Computed values

Crystal, System, Method, Shortest bond from adsorbate O to surface W [Å]
"EtOH adsorbed on W(110), with half a layer of O in threefold hollows (2×1)", "molecular adsorption, coverage 0.88 nm⁻²", vdW-DF2, 2.43